formula & system & theory & remark & result \\
\hline
Mo(110), with half a layer of O in threefold hollows (2×1) & C atom (bonded to 3 H and S) of intact adsorbed MeSH, coverage 0.89 per nm² & RPBE ΔSCF on r2SCAN+rVV10 geometries & not checked against measurements; at best metastable, as a reacted form is lower & core-level C 1s binding-energy shift (relative to C bonded to 3 H and S in gaseous MeSH, after adding the adsorbate-free surface's work function) -1.44 eV \\
(CH3)2NNH2* fragmentation step giving N(CH3)2* + NH2* on an Rh(111) slab & - & RPBE//rev-vdW-DF2 & not checked against measurements & reaction energy (each species adsorbed separately) -0.96 eV \\
BCl3 adsorbed on aminated monoclinic HfO2(001), with 3.8 bridging NH2 and 3.8 bridging OH per nm² & coverage 0.95 per nm², intact & HSE06-D3//r2SCAN+rVV10 & not checked against measurements; the surface is metastable, as it has a lower form & adsorption energy (negative if bound) -1.82 eV \\
reaction SiH3OC(CH3)(CHC(CH3)(O))* → SiH2OC(CH3)(CHC(CH3)(O))* + H* on Sc/Si-terminated ScSi(010) (axes c < a < b) & - & harmonic transition-state theory on rev-vdW-DF2 & this method missed its lab check on barriers; the program warned about an electronic state; it probably has a faster way to split & log10 of the backward rate constant in s⁻¹ (300 °C, per site at unit coverages) 7.8 \\